Computed values

| Compound | Symmetry | Case | Theory | Remark | Surface formation energy [J/m²] | observed |
|---|---|---|---|---|---|---|
| rhombohedral Cs₂TiCl₃Br₃ (112̄0) surface | R3m | 11.1 Å film | DFT-PBEsol | - | 0.09 | - |
| tetragonal Sc₃InAlN₅ (110) surface | I4mm | 8.8 Å film | PET-OMat-S (machine-learned potential) | - | 0.87 | - |
| orthorhombic HfPtSi (110) surface | Pnma | 10.0 Å film | DFT-r2SCAN | doubtful: it includes the strain energy of another functional's geometry | 2.27 | - |
| monoclinic Ga₃AlN₃P (010) surface | Cm | 5.0 Å film | DFT (LDA) | doubtful: it includes the strain energy of another functional's geometry | 1.28 | - |
| cadmium germanium diphosphide chalcopyrite (110) surface | - | 6.1 Å film | DFT-PBEsol | - | 0.75 | - |
| Ge4S3Se5 | C2 | (100) surface, 10.2 Å film | DFT-PBEsol | doubtful: it includes the strain energy of another functional's geometry | 0.32 | - |
| orthorhombic tridymite (silicon dioxide) | C222₁ | (110) surface, 4.4 Å film | PET-OMAD-S (machine-learned potential) | - | 0.55 | SiO2 (amorphous): mean surface energy = 0.27 J/m² (surface enthalpy) |
| orthorhombic Y₂Sc₃N₅ (010) surface | Immm | 7.0 Å film | MACE-MPA-0 (machine-learned potential) | - | 1.19 | - |
| trigonal In₂AlAs₃ (112̄0) surface | P3m1 | 8.5 Å film | MACE-MPA-0 (machine-learned potential) | - | 0.46 | - |
| hexagonal AuCuSn₂ (112̄0) surface | P6̄m2 | 10.6 Å film | PET-OMat-S (machine-learned potential) | - | 0.67 | - |
| famatinite-type Cu₃SbSe₄ (100) surface | - | 8.6 Å film | MACE-MPA-0 (machine-learned potential) | - | 0.47 | - |
| trigonal Ga₂AlPAs₂ (112̄0) surface | P3m1 | 6.0 Å film | DFT-PBE | - | 0.70 | - |
| zinc-blende gallium(III) nitride (110) surface | - | 15.9 Å film | DFT-PBE | doubtful: it includes the strain energy of another functional's geometry | 1.82 | - |
| WN | P63mc | (10-10) surface, 10.1 Å film | DFT-PBE | - | 1.04 | - |
| tetragonal MnFePtCo (110) surface | P4mm | 8.2 Å film | DFT-r2SCAN | doubtful: it includes the strain energy of another functional's geometry | 2.07 | - |
| orthorhombic WMo (100) surface | Cmmm | 4.8 Å film | SevenNet-0 (machine-learned potential) | - | 4.33 | - |